Calculated properties

GGA-PBEsol predicts that the point defect Bi_Ti (site 3 of 4) in Ti5Nb3CN7 (Cm) (1 in 10) has a DOS within ~0.4 eV of EF of 0.390 states/eV per atom.

HSE03 predicts that Hf3Zr2S6Te4 (P1) has a DOS within ~0.4 eV of EF of 0.167 states/eV per atom.

r2SCAN+D3(BJ)-ATM predicts that Cu5P2 (Ibam) has a DOS within ~0.4 eV of EF of 0.266 states/eV per atom.

r²SCAN predicts that Co6GaAl5 (Cmmm) has a DOS within ~0.4 eV of EF of 0.472 states/eV per atom.

r2SCAN+D3(BJ)-ATM predicts that the point defect Ga_Al in RuCu3Al4 (P4/mmm) (1 in 16) has a DOS within ~0.4 eV of EF of 0.326 states/eV per atom.

r²SCAN predicts that PuRu2Si2 (I4/mmm) has a DOS within ~0.4 eV of EF of 0.838 states/eV per atom, a spin polarization around the Fermi energy of 36.51 % and a largest atomic spin magnetic moment of 5.037 μ_B.

r²SCAN predicts that Nb substituting for V (next to 4 Pt and 10 V) in V7Pt (I4/mmm) (1 in 28) has a DOS within ~0.4 eV of EF of 0.861 states/eV per atom.

r²SCAN predicts that La2Pt3SnSi4 (P-4m2) has a DOS within ~0.4 eV of EF of 0.280 states/eV per atom.

r²SCAN gives the point defect O_i[0] in Ca2Pd6Sn (P-3) (27-atom cell) a DOS within ~0.4 eV of EF of 0.396 states/eV per atom.

vdW-DF-cx gives the point defect Y_Pt[0] in La2YPt2 (P4/mbm) (30-atom cell) a DOS within ~0.4 eV of EF of 1.025 states/eV per atom.

LDA gives Mn2Sb2O7 (Fd-3m) (remark: not the ground state) a DOS within ~0.4 eV of EF of 0.169 states/eV per atom, a spin polarization around the Fermi energy of 87.91 % and a largest atomic spin magnetic moment of 4.820 μ_B.

r²SCAN gives the point defect Ti_Zr (13-fold site) in Zr6RuBi2 (P31m) (1 in 18) a DOS within ~0.4 eV of EF of 0.872 states/eV per atom.

HSE12s gives NbMo2Al8 (C2/m) a DOS within ~0.4 eV of EF of 0.298 states/eV per atom.

HSE06 gives V substituting for Sn in D019 Ti3Sn (P63/mmc) (1 in 6) a DOS within ~0.4 eV of EF of 0.716 states/eV per atom.

r2SCAN-L predicts that the point defect Se_B in CrB-type nickel monoboride (1 in 12) has a DOS within ~0.4 eV of EF of 0.413 states/eV per atom.

TM predicts that MgRh2Zn3Si2 (P3m1) has a DOS within ~0.4 eV of EF of 0.205 states/eV per atom.

r2SCAN+rVV10 gives Ti5Ge3 (P63/mcm) a DOS within ~0.4 eV of EF of 0.662 states/eV per atom.

r²SCAN gives the point defect Ag_Ir (site 1 of 3) in Y2Ir4CoSi3 (P-4m2) (1 in 16) a DOS within ~0.4 eV of EF of 0.488 states/eV per atom, a spin polarization around the Fermi energy of -0.17 %, a cell spin magnetic moment of 7.887 μ_B and a largest atomic spin magnetic moment of 2.025 μ_B.

SG4 gives the point defect v_Ga[0] (next to 1 Au, 6 Ga and 7 Ru) in Ru5AuGa6 (Immm) (24-atom cell) a DOS within ~0.4 eV of EF of 0.807 states/eV per atom.

SCAN+rVV10 predicts that P substituting for Se (site 1 of 3) in TaW3S2Se6 (P-6m2) (1 in 18) has a DOS within ~0.4 eV of EF of 0.170 states/eV per atom.

HISS predicts that ordered Sc3In0.25Al0.75 (P4/mmm) has a DOS within ~0.4 eV of EF of 1.073 states/eV per atom.

r²SCAN gives the point defect La_Sc[0] in La2ScZrAs4 (P2/m) (32-atom cell) a DOS within ~0.4 eV of EF of 0.276 states/eV per atom.

HSE06 predicts that the point defect Te_As (site 3 of 3) in Al5BN3As3 (P3m1) (1 in 12) has a DOS within ~0.4 eV of EF of 0.084 states/eV per atom.

r²SCAN predicts that Ta2NbFe9 (R-3m) has a DOS within ~0.4 eV of EF of 0.806 states/eV per atom, a spin polarization around the Fermi energy of -3.03 % and a largest atomic spin magnetic moment of 2.551 μ_B.